Compound & System & Functional & Remark & ΔBE(In 3d) relative to the In mean in the defect-free film [eV] \\
\hline
amorphous In-Ga-O with In:Ga = 3:1 & In atom (with a share of the trapped electrons; neighbours O at 2.19, 2.20, 2.27, 2.42 and 2.44 Å; nearest metal In at 2.97 Å; 2.66 Å from the defect) at interstitial H (charge -1; as a hydroxyl; nearest metals In at 2.5 Å, In at 2.7 Å, In at 2.7 Å, In at 2.7 Å and In at 2.8 Å) & r2SCAN ΔSCF & not checked against measurements; a learned potential made the glass; it may ionize in a larger cell; metals trap two of the electrons, and in HSE06 such forms are almost never as stable as charge +1; without the cell's charged background, about 0.2 eV higher per unit of positive charge & -0.58 \\
a-InGaZnO$_{4}$ obtained at a quenching rate of 270 K ps⁻¹ & In atom (neighbours O at 2.10, 2.11, 2.13, 2.15, 2.26 and 2.56 Å; nearest metal In at 3.08 Å), no defects, quench #1 & LAK ΔSCF on r2SCAN geometries & not checked against measurements; a learned potential made the glass & -0.25 \\
amorphous In-Ga oxide (In:Ga = 2:1) & In atom (with a share of the trapped electrons; neighbours O at 2.07, 2.18, 2.27 and 2.62 Å; nearest metal In at 2.78 Å; 2.53 Å from the defect) at interstitial H (charge -1; as a hydroxyl; nearest metals Ga at 2.4 Å, In at 2.5 Å, Ga at 2.6 Å, In at 2.6 Å and In at 2.7 Å) & r2SCAN ΔSCF & not checked against measurements; a learned potential made the glass; metals trap two of the electrons, and in HSE06 such forms are almost never as stable as charge +1; without the cell's charged background, about 0.2 eV higher per unit of positive charge & -0.35 \\
a-In–Ga–Zn–O with cation ratio In:Ga:Zn = 5:1:3 & In atom (with a share of the trapped electrons; neighbours O at 2.15, 2.16, 2.35 and 2.35 Å; nearest metal Zn at 2.96 Å; 1.63 Å from the defect) at an O vacancy holding one H (charge -1; as H on metal; the missing O was bonded to 1 Ga and 2 Zn; nearest metals In at 1.6 Å, In at 1.8 Å, Zn at 1.9 Å, Zn at 3.5 Å and In at 3.6 Å) & r2SCAN ΔSCF & not checked against measurements; a learned potential made the glass; it may ionize in a larger cell; metals trap two of the electrons, and in HSE06 such forms are almost never as stable as charge +1; without the cell's charged background, about 0.2 eV higher per unit of positive charge & -0.41 \\